An H atom (neighbours Ga at 1.65 Å (which has 3 O), Zn at 1.75 Å (3 O); nearest O at 2.78 and 2.82 Å) at an O vacancy holding one H (charge +1; as H on metal; the missing O was bonded to 2 Ga and 1 Zn; nearest metals Ga at 1.8 Å, Zn at 1.8 Å, Ga at 2.9 Å, Zn at 3.8 Å and Ga at 3.9 Å) in InGaZnO4 in the amorphous phase was studied in LAK on r²SCAN geometries (remark: such values missed their lab check, which had only other elements; a learned potential made the glass), where its ²H quadrupolar coupling constant (C_Q) equals 0.072 MHz and its quadrupolar asymmetry parameter ηQ equals 0.28.